Simulation summary

Mg2RhCoSb2 in C2/c, Sn substituting for Sb, 1 in 8
functional: HSE06
density of states N(E) averaged over approximately EF ± 0.4 eV: 0.281 states/eV per atom
spin polarization near the Fermi level: 25.42 %
net spin magnetisation per cell: 7.006 μ_B
largest single-site spin moment (m_max): 1.799 μ_B

Ag2Cu7Al3 in Imm2, (010) surface, 16.6 Å film
functional: r2SCAN
density of states N(E) averaged over approximately EF ± 0.2 eV: 0.267 states/eV per atom

Au8Sn (1 1 0) surface in No. 139, 12.5 Å film
functional: HSE06
remark: doubtful: it includes the strain energy of another functional's geometry
surface energy per unit area: 0.98 J m-2

Ti5Ta5Si6 in No. 38, neutral Ta vacancy (next to 5 Si, 6 Ta and 4 Ti), 32-atom cell, from the pure elements
functional: HSE06
remark: doubtful: it includes the strain energy of another functional's geometry
formation energy: 3.45 eV

HfNi4Au in F-43m, neutral Au-on-Ni antisite, 24-atom cell, from the pure elements
functional: r2SCAN
formation energy: 0.74 eV

AsP3 in R3, neutral P vacancy, 36-atom cell
functional: r2SCAN+rVV10
net spin magnetisation per cell: 1 μ_B
largest single-site spin moment (m_max): 0.289 μ_B

Ge3C (11-20) surface in No. 166, 3.6 Å film
functional: HSE06
remark: doubtful: it includes the strain energy of another functional's geometry
surface energy per unit area: 0.61 J m-2

CsLa2CuSe4 in No. 63, neutral La vacancy, 32-atom cell, from the pure elements
functional: r2SCAN
formation energy: 7.88 eV